FePd [R-3m] (at 1.5 GPa) was studied in DFT-LDA, where its calculated E_g equals 0.0 eV.